Simulation summary

| Formula | Space group | System | Functional | Remark | Result |
|---|---|---|---|---|---|
| C1 Hf2 Hg1 | R$\bar{3}$m | - | r2SCAN | - | modulus of rigidity (G) 65 GPa; modulus of elasticity in tension 170 GPa |
| As2 Be2 Li1 Na1 | P4/nmm | temperature: 300 | Boltzmann equation in r2SCAN | - | r2SCAN BTE lattice thermal conductivity at room temperature, averaged over x, y and z 5.85 W/(m·K); r2SCAN phonon thermal conductivity κ$_{ph}$ in the direction of poorest heat conduction at room temperature 2.27 W/(m·K); ratio of the largest to the smallest principal lattice thermal conductivity at room temperature calculated with r2SCAN 3.4; r2SCAN average phonon linewidth-to-frequency ratio at room temperature 2.5 %; ratio of coherence conductivity κ$_{c}$ to total lattice thermal conductivity κ$_{L}$ at room temperature (BTE with the r2SCAN functional) 4.26 % |
| Re1 Ti2 Zr6 | R$\bar{3}$ | (10$\bar{1}$1) surface plane | r2SCAN | - | electron work function 3.39 eV |
| Cs2TlInAs2 | Ibam | (130) surface | r2SCAN+rVV10 | may be polar | surface formation energy 0.29 J/m² |
| Ni5PdS4 | C2 | (22-1) surface, no spin | r2SCAN | - | surface formation energy 0.87 J/m² |
| Bi1 Ca2 Na1 O12 Ti4 | Pm | - | r2SCANh | without LO-TO splitting | highest Γ-point phonon frequency 856 1/cm |
| As2 Ba1 Ge1 | I$\bar{4}$2d | temperature: 300 | Boltzmann equation in the hybrid HSE06+D3 | - | HSE06-BTE average phonon linewidth normalized by frequency at room temperature 3.99 %; off-diagonal fraction κ$_{OD}$/κ$_{L}$ at room temperature from phonon Boltzmann transport at the HSE06 level 16.15 % |
| Al4 Be1 Mg1 Mn2 Mo3 O16 | P3m1 | temperature: 300, mass of: Al, mass: 69.7 | Boltzmann equation in r2SCAN, with Al's mass set to 69.7 | - | average phonon linewidth-to-frequency ratio at room temperature from the r2SCAN Boltzmann transport equation with the mass of one element modified 1.16 %; coherence fraction κ$_{C}$/(κ$_{P}$ + κ$_{C}$) at room temperature from r2SCAN BTE calculations with one element's mass modified 3.00 %; four-phonon contribution to the total scattering rate of heat-carrying phonons at room temperature with one element's mass modified (BTE, r2SCAN) 3.3 %; mean free path above which phonons carry half of the heat at room temperature (Boltzmann transport equation, r²SCAN, altered mass for one element) 108.3 nm |